Calculated properties

trigonal Zn₆IrRu (P3̄m1); r²SCAN; E_form: -0.2 eV atom⁻¹
monoclinic Sn₄Ga₃In₃CdHg₃P₁₄ (C2); r²SCAN+rVV10; volume per atom: 24 A^3/atom
BiZn6IO12 (Pa-3); r²SCAN+rVV10; volume per atom: 11 A^3/atom
tetragonal Ru₂LaSi₂ (I4/mmm); r²SCAN+rVV10; computed bandgap: 0.0 eV; vs measured: band gap = 0 eV (ThCr2Si2 type, a metal, no gap)